With r²SCAN, we obtain for an oxygen divacancy (V_O–V_O) in rhombohedral perovskite LaAlO3 (minimum-energy configuration at every charge state) (remark: rough, as the host's stress is far from linear; a doubtful electronic state; its two charges lie on unlike sites or axes; not checked against measurements) a pressure coefficient of the transition level's height above the valence band (+2/+1) of -6 meV/GPa and a pressure coefficient of the transition level's depth below the conduction band (+2/+1) of 0 meV/GPa.